Li2Te(110) [Fm-3m] on top of ScAuSn(110) [F-43m] was studied in r2SCAN+rVV10 with HSE06 band edges, where its valence offset (film less substrate) equals -2.30 eV and its conduction offset (film less substrate) equals 0.467 eV.